First-principles data

[ωB97M-V//ωB97X-D3(BJ)] gaseous CoCl(CO)3, name: tricarbonylchlorocobalt (remark: a ground state's spin is unsure; spin-contaminated): ΔE for anion relaxation from the neutral equilibrium structure = -0.56 eV
[DLPNO-CCSD(T)/CBS//B3LYP-D4 plus ωB97M-V/SMD solvation] Si–H bond cleavage in SiH2(SiH3)-H (Si cluster model) by H2O in aqueous solution, in pure water, 3 extra waters treated explicitly, associative pathway other than the most favorable one found (remark: this method missed its lab check): Gibbs free energy barrier at 25 °C (largest rise from the reactants or any preceding minimum) = 145.5 kJ mol⁻¹
[r2SCAN] bixbyite In2O3 (Ia-3), Cr on In's site, in its lowest form at each charge (remark: the supercell may bias an open shell's anisotropy; not checked against measurements): lower bound over defect orientations of the formation energy change per unit tensile biaxial strain in the (001) plane, charge +2, Fermi level at VBM = 53 meV/%, max. slope of formation energy vs. (001) biaxial tensile strain across orientational variants of the defect, q = +2, EF = VBM = 83 meV/%, strain derivative of the defect formation energy for uniaxial stress along [110] (tensile strain positive), charge state +2, EF at the VBM, minimum over defect orientations = 5 meV/%, strain coefficient of the formation energy (tension positive) for uniaxial loading along [110] with free lateral relaxation, most positive over orientations, charge +2, Fermi level at EV = 31 meV/%
[RPBE//rev-vdW-DF2] MoO2* → MoO* + O* on Mo(110) (remark: this method puts whole depositions too far uphill): ΔrE for separately adsorbed species = -0.07 eV
[HSE06] an O vacancy holding one H in amorphous InGaZnO4 of low density (5.53 g/cm³), mean over 3 sites with 1 Ga + 2 Zn around the site, Fermi level at the conduction band minimum, against ½O2 and ½H2 (remark: a learned potential made the glass; not checked against measurements; some of its traps are shallow in r2SCAN, and may ionise in a larger cell): E^f (q = -1) = 4.57 eV
[HSE06] silicon (Si), aluminum-vacancy complex (AlSi–VSi), charge 0, spin 1/2, about C2h symmetry, nucleus: Si with 4 Si at 2.35 to 2.36 Å, 3.96 Å from the atom with the most spin, mean of 4 alike (remark: sensitive to the k-mesh): atomic spin population (Voronoi partitioning) = 0.020 electrons, PAW-sphere s spin population of the atom = 0.001 electrons, atomic p spin population ρp (PAW sphere) = 0.009 electrons
[LAK on r2SCAN geometries] amorphous In-Ga-Zn-O (In:Ga:Zn = 2:1:1), O atom (bonded to 3 In and 1 Zn at 2.00 to 2.32 Å), no defects, quench #6 (remark: such values missed their lab check; a learned potential made the glass): ¹⁷O quadrupolar coupling constant C_Q = -2.87 MHz
[r2SCAN+rVV10] W(CO)6 on the bare RuAl(110) surface, coverage 1.00 per nm², reacted: split into WC4O4 (on Al and Ru) and 2 × CO (on Ru), 2 W-C bonds opened (remark: this method missed its lab check; other products may be lower): energy of reactive adsorption from the gas phase, negative for exothermic adsorption = -5.06 eV